Simulation summary

Formula & System & Method & Remark & Result \\
\hline
p(2×2)-O/Ir(111) (0.25 ML, fcc hollow) & O atom (bonded to N) of intact adsorbed Co(CO)3(NO), surface coverage 0.98 nm⁻² & r2SCAN ΔSCF on r2SCAN+rVV10 geometries & not checked against measurements; partly dissociated, with a bond stretched by over 18%; at best metastable, as a reacted form is lower & O 1s BE shift (after adding the work function of the surface without adsorbates, reference: O attached to N in Co(CO)₃(NO) vapor) -3.45 eV; O 1s BE shift, initial-state part (adsorbate-free surface WF added, reference: O bonded to N in gas-phase Co(CO)₃(NO)) -0.48 eV; O 1s BE shift due to final-state effects, referenced to O bound to N in Co(CO)₃(NO) vapor (WF of the adsorbate-free surface added to the BE) -2.97 eV \\
amorphous In-Ga oxide (In:Ga = 1:1) & O atom (neighbours Ga at 1.87 Å (which has 4 O), Ga at 2.00 Å (5 O), In at 2.11 Å (4 O), In at 2.56 Å (5 O)), defect-free, quenched sample 5 & LAK ΔSCF on r2SCAN geometries & not checked against measurements; a learned potential made the glass & XPS chemical shift ΔE_b of the O 1s level relative to its mean in the defect-free film 0.48 eV \\